Calculated properties

HSE06 gives H interstitial in low-density amorphous InGaZnO4 (5.24 g/cm³) (mean of 5 sites, each with 1 In nearest neighbours) (remark: a learned potential made the glass; probably too shallow; leaves out levels buried in the valence band) an occupied Kohn-Sham level of H relative to the CBM, charge state -1 of -2.17 eV. HSE06 predicts that interstitial H in non-crystalline In-Ga oxide of metal ratio In:Ga = 2:1 (mean of 3 sites, each with 3 In nearest neighbours) (remark: a learned potential made the glass; probably too shallow; leaves out levels buried in the valence band) has an occupied Kohn-Sham level of H relative to the CBM, charge state -1 of -1.92 eV. HSE06 gives interstitial H in non-crystalline Ga-Zn oxide of metal ratio Ga:Zn = 5:1 (mean of 5 sites, each with 2 Ga nearest neighbours) (remark: a learned potential made the glass; probably too shallow; leaves out levels buried in the valence band) an occupied Kohn-Sham level of H relative to the CBM, charge state -1 of -2.85 eV.